DFT results

Within GGA-PBE, hexagonal VSe (P6₃mc, #186) is found to have an electronic DOS in a window of about ±0.2 eV centered on the Fermi energy of 0.656 states/eV per atom, an average v_F of 2.787 10⁵ m/s, a near-E_F spin polarization of 88.29 % and a largest local magnetic moment (spin contribution) of 2.416 Bohr magnetons.

Within DFT-LDA, tetragonal TiZnGa₂ (P4/mmm, #123) (+1.5% uniaxial strain parallel to [001]) is found to have an electronic DOS in a window of about ±0.2 eV centered on the Fermi energy of 0.311 states/eV per atom and an average v_F of 6.271 10⁵ m/s.

double perovskite Ba₂ZnMoO₆ (-0.75% (001) biaxial strain) was studied in GGA-PBEsol, where its theoretical band-gap energy equals 2.1 eV.

Within rVV10, trigonal MgGe₂PbO₅ (P3m1, #156) (at p = 0.5 GPa) is found to have a lattice parameter along the a axis of 3.358 Å, a lattice constant c of 13.72 Å, a density of 5.660 g/cm^3, an average nearest-neighbour interatomic distance of 2.121 Å, a minimum distance from Mg to its nearest neighbors of 1.939 Å and a maximum first-shell Mg–neighbour separation r_max of 1.939 Å.

Within GGA-PBE, orthorhombic HfMoO₅ (Pmn2₁, #31) is found to have an effective mass of electrons of 1.09 m_e.

rocksalt GeTe was studied in rVV10, where its density equals 5.878 g/cm^3, its average nearest-neighbour interatomic distance equals 3.047 Å, its lattice parameter along the a axis equals 6.094 Å and its minimum pair distance r_min around Ge sites equals 3.047 Å. In the lab, it shows a density of 6.14 g/cm³ (halite) and a = 6.01 Å (rocksalt).

rhombohedral In₂Ga₂Sb₃P (R3m, #160) was studied in GGA-PBE, where its DOS at the Fermi level equals 0.115 states/eV per atom.

Within r²SCAN, orthorhombic Co₃NiSi₈ (Cmmm, #65) is found to have an electronic DOS in a window of about ±0.4 eV centered on the Fermi energy of 0.254 states/eV per atom.

CsLuTi2O6 (Amm2) (at 1.5 GPa) was studied in B3LYP, where its theoretical band-gap energy equals 4.1 eV.

monoclinic ordered Al₀.₅In₀.₅N (C2/m, #12) was studied in GGA-PBE, where its volume equals 11 A^3/atom.

GeBiSbSe4 (R3m) (+0.75% biaxial strain in the (0001) plane) was studied in DFT-LDA, where its volume equals 24 A^3/atom.

YGaN2 (P3m1) (+2.4% biaxial strain in the (0001) plane, other dimensions held) was studied in GGA-PBE (remark: doubtful: it includes the strain energy of another functional's geometry), where its strain energy equals -5.324 meV per atom.

Within HSE, monoclinic Ag₆GeCrS₈ (Pm, #6) (-1% (010) biaxial strain) is found to have a theoretical band-gap energy of 0.7 eV.

monoclinic Cu₂SnS₃ (Cm, #8) (ordered, space group Cm) was studied in PBEsol+D3(BJ), where its electronic DOS in a window of about ±0.4 eV centered on the Fermi energy equals 0.352 states/eV per atom.

Al4As3P (P-43m) was studied in PET-OMAD-S (machine-learned potential), where its VRH shear modulus G equals 37.24 GPa, its E_Hill equals 95.07 GPa, its elastic tensor component C11 equals 103.7 GPa, its elastic tensor component C12 equals 54.37 GPa, its elastic tensor component C44 equals 49.08 GPa and its ν (Hill average) equals 0.276.

Within GGA-PBE, tetragonal Sr₃NbTi₂O₉ (P4/mmm, #123) ((001) plane strained biaxially by -4.5%, remaining dimensions unchanged) is found to have a strain energy of 78.52 meV per atom and a mean biaxial stress (tension positive) of -24.69 GPa.

Within r²SCAN, half-Heusler HfNiSi (at p = 8 GPa) is found to have a theoretical band-gap energy of 0.9 eV.

Hf5S6Se4 (Cm) (-2% biaxial strain in the (001) plane) was studied in PBE+D3(BJ) (remark: doubtful: the gap is so narrow that the bands may be inverted), where its effective mass of electrons equals 0.42 m_e.

rhombohedral ordered MgS₀.₈Se₀.₂ (R3m, #160) was studied in PBE0+D3(BJ), where its theoretical band-gap energy equals 4.3 eV.

Within GGA-PBEsol, TiN (in the ZrN lattice) is found to have an electronic DOS in a window of about ±0.2 eV centered on the Fermi energy of 0.575 states/eV per atom and an average v_F of 5.558 10⁵ m/s.

Within GGA-PBEsol, orthorhombic HfSn₃Se₈ (Cmmm, #65) (at p = 0.5 GPa) (remark: doubtful: the average over energy may be far from the value at the Fermi level itself, and can even change the other way) is found to have an electronic DOS in a window of about ±0.4 eV centered on the Fermi energy of 0.360 states/eV per atom.

Within PET-MAD-S 1.6 (machine-learned potential), orthorhombic NbWTi₂O₈ (Imm2, #44) (-1% uniaxial strain parallel to [010]) is found to have a strain energy of 1.218 meV per atom and a σ (uniaxial, tension positive) of -3.692 GPa.

cubic ordered Si₀.₂₅Ge₀.₇₅C (P4̄3m, #215) was studied in r2SCAN+D3(BJ), where its volume equals 11 A^3/atom.

An isolated sheet of In₂GaAl₃S₉ (in the In₂GaSb₃S₉ lattice) was studied in HSEsol (remark: doubtful), where its electron affinity (EA) equals 4.6 eV.